BEEF-vdW predicts that SnGeTe3 [P-31m] (remark: without LO-TO splitting) has a highest-frequency Γ mode without LO–TO splitting of 250 cm^-1.
GGA-PBEsol gives W5Ag [Cmmm] (remark: without LO-TO splitting) a highest-frequency Γ mode without LO–TO splitting of 205 cm^-1.